Q: What does PET-OMat-S (machine-learned potential) give for C2CrNTi2 (space group No. 107)?
A: The mean atomic volume is 9.6 Å³ per atom.